## Ca2SrSn2O7 [I4/mmm, No. 139]
HSE06+BSE results
n at 589 nm including e–h interaction: 1.960

## LaRh2NiB [P4/mmm, No. 123]
PET-OMat-S (machine-learned potential) results
atomic volume: 15.0 Å^3/atom

## AuCu2Sn [I-4m2, No. 119]
DFT-PBEsol results
DOS within ~0.2 eV of EF: 0.275 states/eV per atom
VRH shear modulus G: 22.36 GPa
E_Hill: 63.42 GPa
C11: 148.8 GPa
C12: 122.2 GPa
C13: 113.5 GPa

## WAu5 [Cmmm, No. 65], cell parameters taken from WIr5
r2SCAN+SOC results
DOS within ~0.2 eV of EF: 0.838 states/eV per atom

## Pt3ZnGa2 [P4/mmm]
DFT-PBEsol results
DOS within ~0.2 eV of EF: 0.300 states/eV per atom
VRH shear modulus G: 24.37 GPa
E_Hill: 70.18 GPa
C11: 213.8 GPa
C12: 211.2 GPa
C13: 138.5 GPa

## zinc telluride (ZnTe) [P6_422, No. 181], uniaxial strain ∥ [0001]: +0.75%
DFT (LDA) results
theoretical energy band gap: 0.63 eV
observed: unstrained ZnTe (F-43m): band gap 2.26 eV (298 K)

## ε-Fe2N-type tungsten hemicarbide
DFT-PBEsol results
DOS within ~0.2 eV of EF: 0.553 states/eV per atom

## PbSnS2 [Amm2, No. 38]
r2SCAN-L results
theoretical energy band gap: 0.77 eV
observed: PbSnS2 (Pnma): optical gap 1.05 eV

## D03-ordered triiron aluminide
DFT (LDA) results
DOS within ~0.2 eV of EF: 0.951 states/eV per atom
average electron speed at the Fermi level: 2.392 10⁵ m/s
spin polarization ratio near the Fermi energy: -52.75 %
largest local spin magnetic moment μ_spin: 2.430 Bohr magnetons
observed: ordered moment 2.14 μB (for Fe, Fe I site)

## SnHf2S2Se4 [C2]
rVV10 results
theoretical energy band gap: 0.00 eV

## AuAg3 [P6_3/mmc, No. 194]
DFT (LDA) results
DOS within ~0.2 eV of EF: 0.291 states/eV per atom

## ZrOsGa [P-62m, No. 189]
SevenNet-l3i5 (machine-learned potential) results
frequency of the lowest Γ-point optical mode (negative values denote imaginary frequencies): 36.85 cm-1

## Heusler CrFe2Ga [Fm-3m, No. 225]
DFT (r2SCAN) results
remark: doubtful
DOS within ~0.2 eV of EF: 1.267 states/eV per atom
average electron speed at the Fermi level: 2.091 10⁵ m/s
spin polarization ratio near the Fermi energy: -20.00 %

## LaRh2PtB [P4/mmm, No. 123]
hybrid DFT (HSE06) results
atomic volume: 15.7 Å^3/atom

## Cd2PbSSeTe [I4mm, No. 107]
DFT-PBEsol results
bulk modulus B0: 60 GPa

## In2Ga4P3Sb3 [P3m1, No. 156], cell parameters taken from In2Ga4As3Sb3
DFT (r2SCAN) results
frequency of the lowest Γ-point optical mode (negative values denote imaginary frequencies): 32.00 cm-1